Computed values

rSCAN run on MoSeTe, atomically thin sheet, -0.75% in-plane uniaxial strain perpendicular to the shortest lattice vector (remark: doubtful) finished: VBM depth below vacuum = 5.78 eV
GGA-PBE run on ordered Cd0.5Zn0.5Cl2, atomically thin sheet finished: VBM depth below vacuum = 7.89 eV
MS2 run on S8SnTi2Zr, atomically thin sheet finished: VBM depth below vacuum = 6.45 eV
GGA-PBE run on GaTe (gallium telluride), atomically thin sheet finished: VBM depth below vacuum = 5.25 eV
GGA-PBE run on Sb3ScSe2Te4, atomically thin sheet, +4.8% in-plane uniaxial strain perpendicular to the shortest lattice vector (remark: doubtful) finished: VBM depth below vacuum = 4.94 eV
HSE06 run on PtS6TiZr, atomically thin sheet, isotropic in-plane strain of +3% finished: VBM depth below vacuum = 7.01 eV
HSE06 run on SeTeW, atomically thin sheet (remark: doubtful) finished: VBM depth below vacuum = 5.68 eV
PW91 run on ordered Sn0.5Si0.25Ge0.25Se2, atomically thin sheet, isotropic in-plane strain of +1.2% finished: VBM depth below vacuum = 5.91 eV